Calculated properties

compound  space group  system  method  remark  ⁹¹Zr anisotropic hyperfine coupling constant b (A∥ = a + 2b) [MHz]
monoclinic ZrO2  P21/c, no. 14  Cl–Y defect pair (Cl(O)–Y(Zr)), charge -1, spin 1/2, on the O site with 3 Zr at a mean 2.09 Å, about C1 symmetry, nucleus: Zr with 6 O at 2.09 to 2.29 Å and 1 Cl at 2.46 Å, with the most spin  HSE  hardly checked against measurements for such a metal; the orbital term is left out, and may be large; the isotropic part lacks core polarization  10.3